Compound; Space group; Theory; Remark; Result
TiPd₄; I4/m; PBEsol; -; average DOS within approximately ±0.4 eV of the Fermi level 0.887 states/eV per atom
La₂CdO₂; Fmmm; r²SCAN+rVV10; -; average DOS within approximately ±0.4 eV of the Fermi level 0.510 states/eV per atom
In₂B₅N₆P; R3m; HSE12s; -; average DOS within approximately ±0.4 eV of the Fermi level 0.087 states/eV per atom
TaVRh2; P4/mmm; r2SCAN; -; "average DOS within approximately ±0.4 eV of the Fermi level 0.939 states/eV per atom; largest normal-mode wavenumber at the simulation cell's Brillouin-zone center 254.9 cm-1; alloy formation enthalpy from the P4/mmm parent compounds VRh and TaRh -7.939 meV per atom"
Ga₂BiSbS₄; P2; optB88-vdW; -; average DOS within approximately ±0.4 eV of the Fermi level 0.127 states/eV per atom
BaSr2NbSn2O9; P3m1; LDA; doubtful: a missing or small moment may come from starting with too little spin, or none; average DOS within approximately ±0.4 eV of the Fermi level 0.357 states/eV per atom
Ba3Hf3Sb2P4; P-1; r²SCAN+SOC; -; average DOS within approximately ±0.4 eV of the Fermi level 0.205 states/eV per atom
LiPd₂Cu₉; P3̄m1; r²SCAN+rVV10; -; average DOS within approximately ±0.4 eV of the Fermi level 0.300 states/eV per atom
Sn₄Se₃S₃; P2/m; rVV10; -; "average DOS within approximately ±0.4 eV of the Fermi level 0.467 states/eV per atom; largest normal-mode wavenumber at the simulation cell's Brillouin-zone center 238.1 cm-1; alloy formation enthalpy from the R3̄m parent compounds Sn₂Se₃ and Sn₂S₃ 6.592 meV per atom"
FePd₂Cu; Fmmm; HSE06; -; "average DOS within approximately ±0.4 eV of the Fermi level 0.316 states/eV per atom; spin polarisation in the vicinity of the Fermi level -45.30 %; largest local spin magnetic moment μ_spin 3.769 μB"
Mn₃CoRu₅Bi₃; Imm2; HSE06; -; "average DOS within approximately ±0.4 eV of the Fermi level 0.322 states/eV per atom; spin polarisation in the vicinity of the Fermi level 34.64 %; largest local spin magnetic moment μ_spin 4.198 μB; alloy formation enthalpy from the Fm3̄m parent compounds MnRu₂Bi and MnCo₂Bi -14.19 meV per atom"
Sc3ZnC; Pm-3m; HSEsol; -; "average DOS within approximately ±0.4 eV of the Fermi level 0.678 states/eV per atom; largest normal-mode wavenumber at the simulation cell's Brillouin-zone center 517.3 cm-1"